Calculated properties

Task: estimate the r²SCAN ΔSCF on r²SCAN+rVV10 geometries result for an F atom (bonded to Xe, and to Hf of the surface) of intact adsorbed XeF2 on clean monoclinic HfO2(-111) slab (coverage 0.76 per nm²) (remark: not checked against measurements; at best metastable, as a reacted form is lower; less sure, as electrons probably drifted into a level that the hole pulls down).
Answer: F 1s core-electron binding energy shift (ΔCEBE) relative to F bound to Xe in an isolated XeF2 molecule -0.46 eV and final-state term of ΔBE(F 1s) vs. gas-phase XeF2 (reference F bonded to Xe) -1.84 eV